We ran r²SCAN on cubic CaY2O4 (Fd-3m) and found that its dω/dP of the highest-frequency Γ-point mode is 5.74 cm⁻¹ per GPa, its Gruneisen parameter of the highest-frequency Gamma-point phonon is 1.23, its pressure derivative of the highest Raman-active phonon frequency is 5.74 cm⁻¹ per GPa, its minimum Grüneisen parameter of zone-center modes above 50 cm⁻¹ is -1.29, its bulk modulus from hydrostatic compression is 120 GPa and its highest Γ-point phonon frequency without LO–TO splitting is 560 cm-1.
We ran r²SCAN on the (0 1 0) surface plane of monoclinic Cs12Li5AuTa6O24 (Cm) and found that its surface energy is 0.42 J/m2.